{"formula": "adsorbate-free Cu(100) surface", "case": "ordered monolayer of the thiol C12H10S (R-SH → RS* + ½ H2, R = biphenyl-4-yl), 2-molecule cell, 3.94 molecules/nm²", "xc": "rev-vdW-DF2", "remark": "not checked against measurements; without the metal adatoms that real thiolates bind", "grafting energy per molecule from the vapour onto the ungrafted surface (favourable when negative) [eV]": -2.15, "monolayer formation energy per unit area from the uncoated surface and the gas (negative if favourable) [eV/nm²]": -8.5}
{"formula": "adsorbate-free W(110) surface", "case": "ordered monolayer of the alkyne C6H10 (R-C≡CH → RCC* + ½ H2, R = butyl), 2-molecule cell, 4.04 molecules/nm²", "xc": "BEEF-vdW on rev-vdW-DF2 geometries", "remark": "not checked against measurements", "grafting energy per molecule from the vapour onto the ungrafted surface (favourable when negative) [eV]": -3.49, "work function Φ of the uncoated substrate [eV]": 5.07}
{"formula": "hydroxyl-terminated α-Al2O3(0001) (bridging OH, 15.3 nm⁻²)", "case": "ordered monolayer of the aminosilane C22H49NSi (O-H* + R-SiMe2(NMe2) → O-SiMe2R* + HNMe2, R = octadecyl), 2-molecule cell, 3.41 molecules/nm²", "xc": "rev-vdW-DF2", "remark": "not checked against measurements", "grafting energy per molecule from the vapour onto the ungrafted surface (favourable when negative) [eV]": -0.74, "monolayer formation energy per unit area from the uncoated surface and the gas (negative if favourable) [eV/nm²]": -2.5}
{"formula": "clean TiO2 anatase (101)", "case": "ordered monolayer of the sulfonic acid C6H6O3S (R-SO3H → RSO3* + H*, R = phenyl, H* on a surface anion), 2-molecule cell, 5.17 molecules/nm²", "xc": "rev-vdW-DF2", "remark": "not checked against measurements", "grafting energy per molecule from the vapour onto the ungrafted surface (favourable when negative) [eV]": -1.41, "monolayer formation energy per unit area from the uncoated surface and the gas (negative if favourable) [eV/nm²]": -7.3}
{"formula": "adsorbate-free Ru(0001) surface", "case": "ordered monolayer of the phosphonic acid C10H6F17O3P (R-PO(OH)2 → RPO3* + H2, R = 1H,1H,2H,2H-perfluorodecyl), 1-molecule cell, 2.65 molecules/nm²", "xc": "rev-vdW-DF2", "remark": "not checked against measurements", "grafting energy per molecule from the vapour onto the ungrafted surface (favourable when negative) [eV]": -2.50, "monolayer formation energy per unit area from the uncoated surface and the gas (negative if favourable) [eV/nm²]": -6.6, "work function Φ of the uncoated substrate [eV]": 5.35}
{"formula": "adsorbate-free Mo(110) surface", "case": "ordered monolayer of the alkyne C14H26 (R-C≡CH → RCC* + ½ H2, R = dodecyl), 1-molecule cell, 4.77 molecules/nm²", "xc": "BEEF-vdW on rev-vdW-DF2 geometries", "remark": "not checked against measurements", "grafting energy per molecule from the vapour onto the ungrafted surface (favourable when negative) [eV]": -3.67, "work function Φ of the uncoated substrate [eV]": 4.79}
{"formula": "α-quartz SiO2(0001) slab with a geminal hydroxyl coverage of 9.7 OH/nm²", "case": "ordered monolayer of the silanetriol C8H20O3Si (O-H* + R-Si(OH)3 → O-Si(OH)2R* + H2O, R = octyl), 2-molecule cell, 3.25 molecules/nm²", "xc": "rev-vdW-DF2", "remark": "not checked against measurements; the silanes aren't cross-linked", "grafting energy per molecule from the vapour onto the ungrafted surface (favourable when negative) [eV]": -0.99, "monolayer formation energy per unit area from the uncoated surface and the gas (negative if favourable) [eV/nm²]": -3.2}
{"formula": "HfO2(001) (monoclinic, clean surface)", "case": "ordered monolayer of the carboxylic acid C7H6O2 (R-COOH → RCOO* + H*, R = phenyl, H* on a surface anion), 2-molecule cell, 3.79 molecules/nm²", "xc": "BEEF-vdW on rev-vdW-DF2 geometries", "remark": "not checked against measurements; includes a rearrangement of the surface", "grafting energy per molecule from the vapour onto the ungrafted surface (favourable when negative) [eV]": -1.97}
{"formula": "adsorbate-free Co(0001) surface", "case": "ordered monolayer of the carboxylic acid C12H24O2 (R-COOH → RCOO* + ½ H2, R = undecyl), 2-molecule cell, 5.44 molecules/nm²", "xc": "BEEF-vdW on rev-vdW-DF2 geometries", "remark": "not checked against measurements", "grafting energy per molecule from the vapour onto the ungrafted surface (favourable when negative) [eV]": -1.31, "work function Φ of the uncoated substrate [eV]": 5.14}
{"formula": "bare Cu2O(111)", "case": "ordered monolayer of the sulfonic acid C10H5F17O3S (R-SO3H → RSO3* + H*, R = 1H,1H,2H,2H-perfluorodecyl, H* on a surface anion), 3.23 molecules per nm², 1 per cell", "xc": "r²SCAN+rVV10 on rev-vdW-DF2 geometries", "remark": "not checked against measurements; a non-stoichiometric surface may be more stable; includes a rearrangement of the surface", "grafting energy per molecule from the vapour onto the ungrafted surface (favourable when negative) [eV]": -3.25}